First-principles data

| Crystal | Case | Theory | min. Cu-Rh interatomic distance, d_min [angstrom] | net atomic charge of the Cu solute from Bader analysis [e] | Δδ_n (normal expansion, relative to clean GB) [angstrom] |
|---|---|---|---|---|---|
| Cu at the Σ5 (310)[001] symmetric tilt grain boundary in fcc Rh | sitting substitutionally on Rh positions, solute excess counted as 4.38 solute atoms per nm² | r2SCAN meta-GGA | 2.38 | 0.19 | -0.11 |